We ran r2SCAN on GaRh3Zn2 [P4/mmm] and found that its CIE L* is 76, its color coordinate a* is -1, its yellowness (b*) is 0.00 and its CIELAB chroma is 2.
When Al2HfSc [P4/mmm] is calculated with r2SCAN, the CIE L* is 77, the color coordinate a* is -1, the yellowness (b*) is 4 and the CIELAB chroma is 4.
We ran r2SCAN on Ge3Nb2Zr3 [P6_3/mcm] and found that its CIE L* is 78, its color coordinate a* is -1, its yellowness (b*) is 4 and its CIELAB chroma is 4.
When Ag2Au2Zn7 [Imm2] is calculated with r2SCAN, the CIE L* is 86, the color coordinate a* is 0.00, the yellowness (b*) is 0.00 and the CIELAB chroma is 1.
We ran r2SCAN on B6Ti2W [P6/mmm] and found that its CIE L* is 80, its color coordinate a* is 1, its yellowness (b*) is 10 and its CIELAB chroma is 10.
When CaZnGe [P63/mmc] is calculated with r2SCAN, the CIE L* is 77, the color coordinate a* is -7, the yellowness (b*) is 8 and the CIELAB chroma is 11.
We ran r2SCAN on Ga2GeY [P4/mmm] and found that its CIE L* is 86, its color coordinate a* is -1, its yellowness (b*) is -2 and its CIELAB chroma is 2.
When Al2BiSc5 [I4/mcm] is calculated with r2SCAN, the CIE L* is 73, the color coordinate a* is 5, the yellowness (b*) is 5 and the CIELAB chroma is 7.
When Al2Hf3InNiRh2 [Amm2] is calculated with r2SCAN, the CIE L* is 77, the color coordinate a* is -1, the yellowness (b*) is -1 and the CIELAB chroma is 1.
When Mg4YZn2 [P4_2/mnm] is calculated with r2SCAN, the CIE L* is 87, the color coordinate a* is 0.00, the yellowness (b*) is 7 and the CIELAB chroma is 7.
When Ca5Rh12Ga7 [R-3m] is calculated with r2SCAN, the CIE L* is 84, the color coordinate a* is -5, the yellowness (b*) is 5 and the CIELAB chroma is 7.
When C18Sr [P-62m] is calculated with r2SCAN+rVV10, the CIE L* is 52, the color coordinate a* is 12, the yellowness (b*) is 11 and the CIELAB chroma is 16.